DFT results

AM05 gives the (0001) surface of MoGe2 (molybdenum digermanide) [P6_222, hexagonal] (film 9.0 angstroms in thickness) a calculated band gap Eg of 0.00 eV. Measurements on bulk MoGe2 (phase not stated) find a band gap of 0 eV (metallic, no gap).